With DFT-r2SCAN, we obtain for a Ga atom (bonded to 4 O; 3.51 Å from the defect) at interstitial H (charge -1; as H on metal; nearest metals In at 1.8 Å, In at 2.3 Å, Ga at 3.2 Å, Zn at 3.5 Å and Ga at 3.5 Å) in InGaZnO4 (amorphous, low density, 5.53 g/cm³) (remark: not checked against measurements; a learned potential made the glass; usually not the lowest form at this charge; without the cell's charged background, about 0.2 eV higher per unit of positive charge; with the core hole its sign may differ) an initial-state Ga 1s binding-energy shift (relative to its element's mean in the defect-free film) of 0.04 eV and an initial-state Ga 1s binding-energy shift (relative to the same atom without the defect) of -0.12 eV.